DFT results

When the N_O-Si_Zr complex in monoclinic zirconium oxide (space group #14) (charge +2, spin 1/2, on the O site with 3 Zr at a mean 2.09 Å, about C1 symmetry, nucleus: Zr with 7 O at 2.04 to 2.33 Å, 4.4 Å from the atom with the most spin) is calculated with PBEsol on HSE06 geometries (remark: the isotropic part lacks core polarization), the axial ⁹¹Zr hyperfine coupling b (A∥ = a + 2b) is -0.94 MHz.